Calculated properties

Compound & Case & Theory & Remark & Result \\
\hline
bare wurtzite ZnO(10-10) & surface Zn atom (bonded to 3 O, and to O of the adsorbate; 0.1 Å below the adsorbate-free surface's top heavy atom) beside the adsorbed product of the step MoO2Cl2 → MoO2Cl* + Cl*, coverage 0.75 per nm² & r2SCAN ΔSCF on r2SCAN+rVV10 geometries & its lab check passed, but had no case like this; the product may have lower forms & core-level Zn 2p3/2 binding-energy shift (relative to the substrate's own line) 0.19 eV; initial-state part of the Zn 2p3/2 shift (relative to the substrate's own line) 0.18 eV; final-state (screening) part of the Zn 2p3/2 shift (relative to the substrate's own line) 0.01 eV \\
w-AlN:Lu with Lu at 33.3% of cation sites & (0001) film, +2% epitaxial strain, one Al$_{32}$Lu$_{16}$N$_{48}$ SQS supercell & r2SCAN+rVV10 & - & volume per cation site 24.66 Å³; c/a ratio 1.478; mean internal parameter u 0.4032; mean in-plane stress (positive if tensile) 5.3 GPa \\
substitutional nitrogen impurity (N_O) in amorphous In-Ga-Zn-O of composition In:Ga:Zn = 1:2:1 & site: O, original coordination: 2 Zn (1.87, 1.91 Å) + 1 In (1.99 Å), Fermi level: CBM, reference states: ½N$_{2}$ and ½O$_{2}$ & HISS & a learned potential made the glass; not checked against measurements, and a related check on crystals missed; one site in one model; includes a lasting rearrangement of the glass & formation energy (charge +1) 5.88 eV \\
clean AlN(11-20) & reaction Mg(C5H5)2(g) → MgC5H5* + C5H5* (dissociative adsorption; MgC5H5 goes to the N atom and C5H5 to the Al atom) at two top atoms that surface each other across a trough (bare Al and bare N), 1.07 nm² cell & HSE06-D3(BJ)//r2SCAN+rVV10 & not checked against measurements; crowded by its periodic images & adsorption energy before reaction (negative if bound) -2.33 eV \\